We ran PBEsol ΔSCF on HSE06 geometries on a Zr atom (bonded to 6 O at 1.96 to 2.35 Å; 2.0 Å from the defect's centre; 0.3 Å into the amorphous SiO2 from the SiO2/Hf0.5Zr0.5O2 interface nearest the channel's lower face) at an O vacancy (charge 0; 0.1 Å into the amorphous SiO2 from the SiO2/Hf0.5Zr0.5O2 interface nearest the channel's lower face) in a stack of Hf₀.₅Zr₀.₅O₂ on Si(001) with an interfacial SiO₂ layer (remark: atoms' shifts narrowly missed their lab check; one small model of the interface; a final state kept from drawing electrons into an empty level; includes this model's interface dipole) and found that its Zr 3d core-level shift with respect to the mean binding energy in the interior of a-Hf₀.₅Zr₀.₅O₂ without the defect is -0.79 eV, its zirconium 3d chemical shift excluding final-state screening, referred to the average photoemission line inside the amorphous Hf₀.₅Zr₀.₅O₂ film without the defect is -0.46 eV and its final-state shift ΔE_FS(Zr 3d) vs. the mean line inside a-Hf₀.₅Zr₀.₅O₂ without the defect is -0.33 eV.
When a substitutional selenium impurity at the arsenic site (SeAs) in ordered AlSb₀.₁₂₅As₀.₈₇₅ (No. 216) (ordered alloy, Wyckoff 24g, coordinated by 4 Al at an average 2.47 Å, chemical potentials set to the elemental phases (all Δμ = 0)) is calculated with r2SCAN with HSE06 band edges (remark: not checked against measurements), the defect formation energy with E_F halfway between the VBM and CBM is -0.37 eV and the thermodynamically stable charge state at E_F = E_VBM + E_g/2 is 1 e.
When an O atom (of a hydroxyl; neighbours Zn at 2.03 Å (which has 4 O), Ga at 2.04 Å (5 O), Zn at 2.15 Å (4 O); H at 0.970 Å; 0.97 Å from the defect) at interstitial H (charge -1; as a hydroxyl; nearest metals Ga at 2.4 Å, Zn at 2.4 Å, Zn at 2.5 Å, Ga at 3.0 Å and Ga at 3.4 Å) in amorphous Ga-Zn oxide (Ga:Zn = 2:1) is calculated with r2SCAN meta-GGA (remark: not checked against measurements; a learned potential made the glass; metals trap two of the electrons; includes a lasting rearrangement of the glass; without the cell's charged background, about 0.2 eV higher per unit of positive charge; with the core hole its sign may differ), the O 1s BE shift (initial state only) vs. mean O BE of the defect-free film is 1.31 eV and the initial-state O 1s core-level binding energy shift relative to the same atom in the defect-free structure is 2.08 eV.
We ran HSE06 hybrid DFT on a carbon–sulfur defect pair (CN–SN) in wurtzite AlN (lowest formation energy configuration for each q) (remark: the pair may not be bound; not checked against measurements) and found that its CTL (+2/+1) referenced to the valence band edge, cell volume changed hydrostatically by -1.5% is 0.467 eV, its CTL (+2/+1) referenced to the valence band edge, cell volume changed hydrostatically by +1.5% is 0.404 eV, its thermodynamic transition level ε(+2/+1) relative to the valence band maximum under -2% biaxial strain in the (001) plane is 0.531 eV, its thermodynamic transition level ε(+2/+1) relative to the valence band maximum under +2% biaxial strain in the (001) plane is 0.346 eV, its (+2/+1) charge transition level above the VBM at -1% strain under uniaxial stress along [100], most favorable defect orientation is 0.458 eV and its (+2/+1) charge transition level above the VBM at +1% strain under uniaxial stress along [100], most favorable defect orientation is 0.423 eV.
We ran HSE06 on r2SCAN geometries on an extra Zn atom in amorphous La2O3 (charge +2, mean over cells) (remark: not checked against measurements; a learned potential made the glass) and found that its energy barrier to migrate 10 Å from the most stable site is 2.17 eV.
When bcc W Σ9 (114)[1-10] symmetric tilt grain boundary, N diffusion is calculated with r2SCAN meta-GGA (remark: this method missed its lab check), the energy change on segregation from the lowest-energy site in bulk W (negative if energetically favourable) is -2.62 eV.
We ran PBEsol at r2SCAN's lattice on Ta on Hf's site next to interstitial H in HfO2 (Pca21) (charge 0, C1 symmetry) and found that its H–Ta bond length at the defect is 1.796 Å.
We ran r2SCAN+rVV10 on antipolar Pbca-Hf₀.₅Zr₀.₅O₂ with 6.25% of the host cations replaced by magnesium and 3.12% of the oxygen sites left vacant to compensate (Hf₁₅Zr₁₅Mg₂O₆₂ SQS supercell, one configuration, matched to the polar phase's (111) plane at +2% biaxial strain, own lowest-energy orientation) and found that its effective coordination number of Mg is 5.0, its average bond length l_av of Mg is 2.096 Å, its effective coordination number of Hf is 6.6, its average bond length l_av of Hf is 2.135 Å, its effective coordination number of Zr is 6.6 and its average bond length l_av of Zr is 2.154 Å.
We ran r2SCAN ΔSCF on r2SCAN+rVV10 geometries on a Cl atom (bonded to Al of the surface) of the adsorbed product of the step SiCl4 → SiCl3* + Cl* on pristine Al(111) (surface coverage 0.91 nm⁻²) (remark: its lab check passed, but had no case like this; the product may have lower forms) and found that its Cl 2p3/2 core-level binding energy relative to E_F (calibrated against one experimental peak) is 198.00 eV.
When a Ga atom (bonded to 4 O; 3.92 Å from the defect) at interstitial H (charge -1; as a hydroxyl; nearest metals Zn at 2.7 Å, In at 2.7 Å, In at 3.1 Å, Zn at 3.2 Å and Ga at 3.3 Å) in amorphous phase of In-Ga-Zn-O with 1:4:1 cation stoichiometry is calculated with HSE06 on r2SCAN geometries (remark: such values missed their lab check; a learned potential made the glass; metals trap two of the electrons, and in HSE06 such forms are almost never as stable as charge +1), the ⁷¹Ga NMR quadrupolar coupling parameter C_Q is 13.4 MHz.
When an ordered monolayer of the carboxylic acid C12H24O2 (R-COOH → RCOO* + H*, R = undecyl, H* on a surface anion) on bare wurtzite ZnO(10-10) (4.47 molecules per nm², 3 per cell) is calculated with BEEF-vdW on rev-vdW-DF2 geometries (remark: this kind of calculation missed its lab check; such changes were mostly too negative), the vacuum level shift ΔE_vac on coating, excluding band bending is -0.44 eV.
When Sn-N cleavage by aqueous HF₂⁻ etchant on surface-oxidized Sn nitride (surface cluster model Sn(OH)₃-NHSn(OH)₃) (with 3 extra explicit water molecules and 1 M etchant, route where the new group first attaches to the metal) is calculated with r2SCAN-D4/SMD//B3LYP-D4 (remark: this method missed its lab check; the change with temperature is unreliable; the metal has fewer neighbors than in many solids, so may react far more easily than its film; the metal may hold too few waters; ωB97M-V's barriers on metals are below measured ones; forms with a further bridge, which can be much lower, were left out), the log10 of the Eyring rate constant per bond (s⁻¹) at 80 °C and 1 M etchant is 1.8.
We ran r2SCAN+rVV10 on β-phase Si₃N₄(0001) with 6.0 OH and 6.0 NH per square nanometre and NO adsorbed on it (molecular adsorption, coverage 0.67 nm⁻²) (remark: not checked against measurements; the surface is metastable, as it has a lower form) and found that its E_slab+ads − E_slab − E_ads,free is -0.23 eV.
We ran harmonic transition-state theory on RPBE//rev-vdW-DF2 on N₂H₄(ads) → 2 NH₂(ads) on Ir(211) with 12.8 preadsorbed F atoms per nm² (1.09 nm² surface supercell) (remark: the layer rearranges into a higher form than its reference, and a lower one may exist) and found that its log10 of the forward rate constant in s⁻¹ at 200 °C is -1.4, its log10 of the forward rate constant in s⁻¹ at 300 °C is 1.3, its log10 of the forward rate constant in s⁻¹ at 400 °C is 3.2 and its common logarithm of the rate constant of the back reaction in s⁻¹ per site, at 300 °C and unit coverages is 3.6.
We ran r2SCAN meta-GGA on an O atom (bonded to 3 In and 1 Ga; 2.69 Å from the defect) at interstitial H (charge -1; as a hydroxyl; nearest metals Ga at 2.4 Å, In at 2.5 Å, Ga at 2.5 Å, Zn at 2.6 Å and Zn at 2.6 Å) in amorphous phase of In-Ga-Zn-O with 5:1:6 cation stoichiometry (remark: not checked against measurements; a learned potential made the glass; it may ionize in a larger cell; metals trap two of the electrons, and in HSE06 such forms are almost never as stable as charge +1; includes a lasting rearrangement of the glass; without the cell's charged background, about 0.2 eV higher per unit of positive charge; with the core hole its sign may differ) and found that its O 1s BE shift (initial state only) vs. mean O BE of the defect-free film is 0.20 eV and its initial-state O 1s core-level binding energy shift relative to the same atom in the defect-free structure is -0.32 eV.
We ran DFT (PBEsol) on Sr-doped tetragonal (P42/nmc) HfO₂ with Sr on 6.25% of cation sites and compensating vacancies on 3.12% of O sites (Hf₃₀Sr₂O₆₂ SQS supercell, one configuration, matched to the polar phase's (001) plane at 0% biaxial strain, own lowest-energy orientation) (remark: the same calculation in r2SCAN+rVV10 missed its lab check; the tetragonal cell is distorted, and is tetragonal only on average) and found that its energy difference from the polar Pca2_1 film, E − E_film(Pca2_1) is -1.2 meV per formula unit.
We ran optB88-vdW//rev-vdW-DF2 on the CH₃* → CH₂* + H* reaction on CH₃-precovered (5.2 CH₃/nm²) NiSi(111) with Ni/Si termination (1.16 nm² surface supercell) (remark: the same calculation in rev-vdW-DF2 missed its lab check on clean surfaces' barriers; the layer rearranges into a higher form than its reference, and a lower one may exist) and found that its reverse activation barrier from the separately adsorbed products is 0.41 eV.
When an O vacancy with added 2 H near the interface of orthorhombic Hf0.5Zr0.5O2(100) on amorphous SiO2 (0.7 Å into the orthorhombic Hf0.5Zr0.5O2 from interface 1) is calculated with HISS (remark: one site in one model; a lower state of another sort isn't counted; not checked against measurements), the binding energy against dissociation into 2 free H atoms (positive = bound), with charge +2 conserved is 5.29 eV.
When a substitutional scandium impurity at the tin site (ScSn) in cassiterite (SnO₂) (charge 0, spin 1/2, about Cs symmetry, nucleus: Sn with 6 O at 2.04 to 2.07 Å, 4.71 Å from the atom with the most spin) is calculated with DD-PBE0 on HSE06 geometries, the ∫(ρ↑ − ρ↓) dV over the atom's Voronoi cell is 0.000 electrons.
We ran ωB97M-V//ωB97X-D3(BJ) on the formation of IrH(CH₂CHCH₂)(CH₃O)(CO)₂ from Ir(CH₂CHCH₂)(CO)₂ and CH₃OH by gas-phase oxidative addition and found that its Eckart-barrier tunneling enhancement factor at the highest saddle point at 100 °C is 3.7, its Eckart-barrier tunneling enhancement factor at the highest saddle point at 200 °C is 2.1, its Eckart-barrier tunneling enhancement factor at the highest saddle point at 300 °C is 1.6 and its Eckart-barrier tunneling enhancement factor at the highest saddle point at 400 °C is 1.4.
We ran r2SCAN meta-GGA on an O atom (bonded to 4 Zn; 3.79 Å from the defect) at an O vacancy holding two H (charge 0; as two H on metals; the missing O was bonded to 2 In and 2 Zn; nearest metals Zn at 2.1 Å, Zn at 2.1 Å, In at 2.2 Å, In at 2.8 Å and Zn at 3.2 Å) in a-In-Zn-O (cation ratio In:Zn = 1:5) (remark: not checked against measurements; a learned potential made the glass; with the core hole its sign may differ) and found that its O 1s BE shift (initial state only) vs. mean O BE of the defect-free film is -0.15 eV and its initial-state O 1s core-level binding energy shift relative to the same atom in the defect-free structure is -0.17 eV.
We ran r2SCAN with HSE06 band edges + a polaron self-interaction correction on a substitutional strontium impurity at the hafnium site (SrHf) in hafnon (HfSiO₄) (under the most favourable growth conditions for the dopant, Δμ_Sr = -6.17 eV and Δμ_Hf = -9.45 eV relative to the elemental phases) (remark: not checked against measurements) and found that its E_f(q = -1, E_F = E_VBM) is 6.82 eV.
When a vacant oxygen site (VO) in rutile (TiO₂) (charge 0, spin 1, about C1 symmetry, nucleus: Ti with 6 O at 1.98 to 2.05 Å, 7.52 Å from the atom with the most spin) is calculated with PBEsol on HSE06 geometries (remark: hardly checked against measurements for such a metal; much of the isotropic part may be the PAW potential's error; the orbital term is left out, and may be large), the A_iso(⁴⁷Ti) is 6.55 MHz.
When a tungsten–vacancy defect pair (Wᵢ–Va_Si) in NiSi₂ (No. 225) (in a hole beside the vacant site) is calculated with r2SCAN meta-GGA (remark: the real crystal may never be dilute in its defects), the relaxation volume V_rel calculated with a supercell of 192 lattice sites is 5.0 Å^3, the minimum interatomic distance between the defect atom and Si is 2.40 Å, the separation between the W defect and the vacancy center is 2.41 Å and the Bader charge on the W point-defect atom is 0.17 e.